Formula	Space group	Theory	Result
BiY3S6	#148	r2SCAN+rVV10 shifted to the HSE06 gap	RI (long-wavelength limit) 2.55; electronic part of the relative permittivity (εel) 6.53; RI at 589 nm 2.76; Δn(λ → ∞) 0.040; birefringence Δn at 589 nm 0.051; Abbe number 9.4
ordered TaW1.5Mo0.5	#65	r2SCAN	mean Bader basin volume V_Bader of Ta 14.5 Å3; mean Bader basin volume V_Bader of W 18.1 Å3; mean Bader basin volume V_Bader of Mo 15.4 Å3
ReMgSr2O6	#12	r2SCAN	avg. spin mag. moment per Re (own + induced) 0.99 Bohr magnetons
B2 HgPr	-	r2SCAN	mean net atomic charge of Pr from Bader analysis 1.29 e; mean net atomic charge of Hg from Bader analysis -1.29 e